Simulation summary

compound & space group & case & theory & remark & result \\
\hline
InGaZnO4 & P2/m, #10 & nearest-neighbor V_Zn–Ga_Zn pair, Ga and Zn ordered in rows, charge 0, spin 1/2, about Cs symmetry, nucleus: Ga with 5 O at 1.88 to 2.05 Å, part of the defect, 4.85 Å from the atom with the most spin & HSE06 & this charge is never the stable one & quadrupole coupling eQVzz/h of ⁶⁹Ga -9.79 MHz; field-gradient asymmetry η 0.56; net spin on the atom (in its Voronoi cell) 0.000 electrons \\
C out-diffusion at the Ir(111) surface & - & initial state: most stable subsurface site down to 2.15 Å, final state: most stable surface site, 1.7 C atoms nm⁻² & rev-vdW-DF2 + harmonic transition-state theory & - & log10 of the rate constant in s⁻¹ (200 °C) 8.6; log10 of the rate constant in s⁻¹ (300 °C) 9.3; log10 of the rate constant in s⁻¹ (400 °C) 9.9 \\
near-interface Ge dangling bond backed by three Ge, GeO2 on Ge(001) & - & 0.9 Å into the Ge from interface 1, total charge 0, reaction: Ge-H + H2O → Ge-OH + H2 & HSE06 & one path at one site in one model; not checked against measurements & forward barrier 1.78 eV \\
gas-phase reaction [Ti(SH)4]2 → 2 Ti(SH)4 & - & - & a collision-limit estimate on CCSD(T)//PBE0-D3(BJ) & not checked against measurements & log10 of an upper bound on the high-pressure rate constant in s⁻¹ (200 °C) 10.4; log10 of an upper bound on the high-pressure rate constant in s⁻¹ (300 °C) 12.2 \\
B–Co pair (neutral atoms, isolated) & - & different orbitals for different spins, lowest state found & scalar-relativistic PBE0 & unlike r2SCAN's & net number of unpaired spins (0.4 Å apart) 0.00; net number of unpaired spins (0.45 Å apart) 0.00; net number of unpaired spins (0.6 Å apart) 0.00 \\
amorphous-phase HfO2, θ(F) = 6.7 nm⁻² & - & reaction Hf(OCH3)2* + F* + Si(CH3)3(OCH3)(g) → Hf(OCH3)3* + SiF(CH3)3(g) at a top Hf atom (originally bonded to 5 F and 1 O), A = 1.19 nm² per surface cell & rev-vdW-DF2//r²SCAN+rVV10 & not checked against measurements; one patch of a glass that a learned potential made; the surface is metastable, as it has a lower form & reaction energy of the ligand's uptake -0.23 eV \\
the reaction Mo(EtCp)2* → Mo(cyclo[C(CHCH3)CHCHCHCH])(EtCp)* + H* on Mo(110) & - & - & rev-vdW-DF2 & this method missed its lab check & activation barrier from the adsorbed reactant 0.54 eV \\
AlN(0001), with NH2 on three in four of the top Al atoms and NH3 on the rest & - & tricarbonyl(trimethylenemethane)ruthenium adsorbed, 1.00 nm² cell & transition-state theory on optB88-vdW//r²SCAN+rVV10 & not checked against measurements; the polar slab has an unscreened field & Arrhenius activation energy of molecular desorption (250 °C) 0.52 eV; log10 of the rate constant of molecular desorption in s⁻¹ (150 °C) 10.7; log10 of the rate constant of molecular desorption in s⁻¹ (250 °C) 11.9; log10 of the rate constant of molecular desorption in s⁻¹ (350 °C) 12.7 \\